Simulation summary

## Sc3V7C8(100) in I4/m, No. 87
GGA-PBEsol results
specific surface energy: 2.44 J m⁻²